First-principles data

Q: What does DFT-HSE06 give for CdHg4S2Se3 (Imm2)?
A: The calculated band-gap energy is 0.30 eV.

Q: What does DD-PBE0 give for orthorhombic Fr<sub>2</sub>CdTe<sub>2</sub> (Ibam, No. 72)?
A: The calculated band-gap energy is 2.84 eV.

Task: estimate the DD-RSH-CAM result for orthorhombic CsRbCaClI<sub>3</sub> (Imm2, No. 44).
Answer: calculated band-gap energy 6.54 eV

Task: estimate the r2SCAN+rVV10 result for monoclinic AuTlI<sub>2</sub>Br<sub>2</sub> (C2/c, No. 15).
Answer: calculated band-gap energy 0.52 eV

Task: estimate the TASK result for Ca2SSe (P4/mmm) (-1.5% biaxial strain in the (001) plane).
Answer: calculated band-gap energy 3.53 eV

Q: What does HSE12s give for orthorhombic Ag<sub>10</sub>PtAu (Fmmm, No. 69)?
A: The calculated band-gap energy is 0.00 eV.

Q: What does r2SCAN+SOC give for PtCuS2 (Pmna)?
A: The calculated band-gap energy is 0.00 eV.

Q: What does DFT-HSE06 give for trigonal ZrWS<sub>2</sub>Te<sub>2</sub> (P3m1, No. 156) (at 6 GPa)?
A: The calculated band-gap energy is 0.00 eV.